DFT results

orthorhombic InYTe2 in Amm2 by DFT-HSE06 -> computed VBM–CBM gap 0.31 eV
triclinic C10H17N3O5 in P-1 by DFT-HSE06 -> computed VBM–CBM gap 4.64 eV
Ti2IBrCl2 in Pmn21 by DFT-HSE06 -> computed VBM–CBM gap 2.58 eV
Rb3K3MgI8 in R-3m by r2SCAN+rVV10 -> computed VBM–CBM gap 4.04 eV
NaSi2N3 in Cmc21 by DFT-HSE06 -> computed VBM–CBM gap 5.76 eV
monoclinic EuCa2SbO6 in Pc by DFT-HSE06 -> computed VBM–CBM gap 3.15 eV
monoclinic NpAsSe in P21/m by DFT-HSE06 -> computed VBM–CBM gap 0.18 eV
rhombohedral PbLiAs in R-3m by r2SCAN+rVV10 -> computed VBM–CBM gap 0.00 eV
tetragonal Si5H8Cl4 in I-4 by DFT-HSE06 -> computed VBM–CBM gap 4.68 eV
tetragonal BeZnO2 in I-42d by DFT-HSE06 -> computed VBM–CBM gap 4.62 eV
K2CrTe3O12 in C2/m by DFT-HSE06 -> computed VBM–CBM gap 2.32 eV
Cs5AsSe4F2 in Amm2 by DFT-HSE06 -> computed VBM–CBM gap 2.32 eV
cubic Ta4ZnTe4Se4 in F-43m by DFT-HSE06 -> computed VBM–CBM gap 0.79 eV
hexagonal AgCuBa2As2 in P-6m2 by DFT-HSE06 -> computed VBM–CBM gap 0.51 eV
trigonal IrZnF6 in P-31c by DFT-HSE06 -> computed VBM–CBM gap 2.14 eV
cubic CuRhNiFe in F-43m by DFT-HSE06 -> computed VBM–CBM gap 0.00 eV